Computed values

Within harmonic transition-state theory on RPBE//rev-vdW-DF2, the reaction MoO2I* → MoO2* + I* on Mo(321) is found to have a 200 °C forward rate constant, log10(k/s⁻¹) of 11.2, a 300 °C forward rate constant, log10(k/s⁻¹) of 11.3, a 400 °C forward rate constant, log10(k/s⁻¹) of 11.5 and a base-10 logarithm of the per-site reverse rate constant in s⁻¹ at 300 °C and unit coverages of 1.8.
the reaction cod* + O* → cyclo[CCH2CH2CHCHCH2CH2CH]* + OH* on Ru(0001) (cod: 1,5-cyclooctadiene) was studied in harmonic transition-state theory on r2SCAN+rVV10//rev-vdW-DF2 (remark: the same calculation in rev-vdW-DF2 missed its lab check on barriers), where its log10(kf/s⁻¹) at 200 °C, per site at unit coverages equals -0.1, its log10(kf/s⁻¹) at 300 °C, per site at unit coverages equals 2.3, its log10(kf/s⁻¹) at 400 °C, per site at unit coverages equals 4.0 and its base-10 logarithm of the per-site reverse rate constant in s⁻¹ at 300 °C and unit coverages equals 4.6.
the reaction Rh(cod)(Cp)* → Rh(cyclo[CCHCHCHCH])(cod)* + H* on Rh(111) precovered with 5.7 NH per nm² (1.57 nm² cell, cod: 1,5-cyclooctadiene) was studied in harmonic transition-state theory on rev-vdW-DF2 (remark: this method missed its lab check on clean surfaces' barriers; may be too fast, as any rise to the separated fragments isn't counted), where its 200 °C forward rate constant, log10(k/s⁻¹) equals 5.2, its 300 °C forward rate constant, log10(k/s⁻¹) equals 6.5 and its 400 °C forward rate constant, log10(k/s⁻¹) equals 7.5.